Computed values

1. InTlMg2 [#216]: rSCAN DOS near EF (about ±0.2 eV) 0.382 states/eV per atom
2. ordered Hf0.75Ti0.25O2 [#111], at the lattice parameters of Hf3ZrO8: DFT-PBEsol (remark: without LO-TO splitting) highest-frequency Γ mode without LO–TO splitting 712 cm⁻¹
3. TiTaSi2 [P-6m2]: DFT-PBE volume per atom 15.5 Å³ per atom
4. TlSbO3 [R-3]: DFT-PBEsol calculated minimum vertical band gap 2.472 eV
5. alpha-germanium nitride: DFT-PBEsol average electron effective mass 0.26 m_0
6. ordered AlP0.25As0.75 [#25], at the lattice parameters of Ga4PAs3: DFT-PBEsol (remark: doubtful) hole effective mass mh* harmonically averaged over directions 0.284 m_0
7. ordered MoSe1.75S0.25, sheet, +1% equibiaxial in-plane strain: GFN1-xTB (tight binding) calculated minimum vertical band gap 1.216 eV
8. ordered Ga0.6In0.4P [#160]: DFT-PBE hole effective mass mh* harmonically averaged over directions 0.164 m_0
9. Sb2POCl [#129]: DFT-PBEsol DOS near EF (about ±0.2 eV) 0.186 states/eV per atom
10. AlPtRuTi [#99]: DFT-PBEsol (remark: doubtful) ωp ∥ c 1.278 eV, c-axis resistivity–mean free path product 88.94 10⁻¹⁶ Ω m²
11. BAlAsSb [#25]: MACE-MPA-0 (machine-learned potential) wavenumber of the lowest-lying optical phonon at the Brillouin zone centre (negative if imaginary) 85.16 cm⁻¹
12. Co2PdMn [#99]: optB88-vdW DOS near EF (about ±0.2 eV) 1.263 states/eV per atom, spin polarization P close to the Fermi level -31.76 %, highest spin moment of any atom 3.361 μ_B
13. CoMgO2 [#26], -2.25% biaxial strain parallel to (001): DFT-PBEsol highest spin moment of any atom 2.250 μ_B, total energy per atom referenced to zero strain 6.874 meV/atom, mean biaxial stress (tension positive) -4.146 GPa
14. ZrCrNbN3 [Imm2], at 16 GPa: DFT-PBEsol DOS near EF (about ±0.2 eV) 0.439 states/eV per atom, spin polarization P close to the Fermi level 3.26 %, highest spin moment of any atom 2.087 μ_B
15. lithium iron nitride [#72]: RPBE DOS near EF (about ±0.4 eV) 0.351 states/eV per atom, spin polarization P close to the Fermi level -40.13 %, highest spin moment of any atom 0.830 μ_B
16. NbMoN2 [P-3m1]: MACE-MPA-0 (machine-learned potential) (remark: without LO-TO splitting) highest-frequency Γ mode without LO–TO splitting 575 cm⁻¹